Calculated properties

Calculations on the (010) surface of Mg3S2Se (Immm) (13.2 Å film) with HISS yield a calculated minimum direct energy gap of 3.952 eV.

With HSE, we obtain for the (110) surface of MgHfPt2Sb2 (No. 122) (4.5 Å thick film) a calculated minimum direct energy gap of 0.523 eV.

Calculations on the (110) surface of NaBaHgBi (F-43m) (8.5 Å film) with HISS+SOC yield a calculated minimum direct energy gap of 0.558 eV.

With HISS+SOC, we obtain for the (100) surface of Cs2PbCl2Br2 (No. 139) (8.4 Å thick film) a calculated minimum direct energy gap of 3.188 eV.

With HSE06+D3, we obtain for a sheet of PbZnSeTe (P3m1) (3 layers) a calculated minimum direct energy gap of 1.059 eV and a mh* (harmonic average over directions) of 1.045 mₑ.

With r²SCAN, we obtain for a sheet of SbSeCl (P3m1) (2 layers) a calculated minimum direct energy gap of 1.050 eV.

Calculations on BaCaGe (Pnma) with HSE yield a calculated minimum direct energy gap of 0.691 eV.

Calculations on the (10-10) surface of GaAl2As3 (No. 186) (3.5 Å thick film) with HSE yield a calculated minimum direct energy gap of 2.916 eV.